Simulation summary

freestanding (111)-oriented HfO₂ thin film 3 cation layers thick, cut from the ferroelectric orthorhombic Pca2_1 phase, polar along c, each face carrying 4 H₂O per 45 Å² surface cell | PBEsol on r²SCAN+rVV10 geometries (remark: not checked against measurements; includes the effect of the field from its faces' net charge) | excess energy per surface area (mean of both faces, relative to the crystal and free H2O at 0 K): -0.336 J/m² | energy relative to the bulk monoclinic (P21/c) phase and free H2O at 0 K: -97.1 meV per cation
freestanding (001)-oriented Hf₀.₅Zr₀.₅O₂ thin film 12 cation layers thick, cut from the ferroelectric orthorhombic Pca2_1 phase, polar axis: c, ordering: alternate Hf and Zr planes, adsorbates: none, face labels: by as-cut polarization | r²SCAN on r²SCAN+rVV10 geometries (remark: not checked against measurements; the film left that phase as it relaxed, and what it became depends on the search) | excess energy per surface area (mean of both faces, relative to the crystal): 1.717 J/m² | energy relative to the bulk monoclinic (P21/c) phase: 291.5 meV per cation | vacuum level at the polarization's positive face minus that at its negative face: 0.00 eV
a free-standing (111) film of 5 cation layers cut from polar orthorhombic (Pca21) ZrO2, polar axis c, with 3 H2O taken up on each face per 46 Å² cell | r²SCAN on r²SCAN+rVV10 geometries (remark: not checked against measurements; includes the effect of the field from its faces' net charge) | excess energy per surface area (mean of both faces, relative to the crystal and free H2O at 0 K): 0.035 J/m² | energy relative to the bulk monoclinic (P21/c) phase and free H2O at 0 K: 60.0 meV per cation